DFT results

Within OFR2, Mo2AsP in Pmm2 (superlattice with a 2 + 2 repeat) is found to have an electronic density of states near the Fermi level (within about 0.4 eV) of 0.455 states/eV per atom.
Within r2SCAN+D3(BJ)-ATM, Au2InSn in P-3m1 (2 + 2 superlattice) is found to have an electronic density of states near the Fermi level (within about 0.4 eV) of 0.320 states/eV per atom.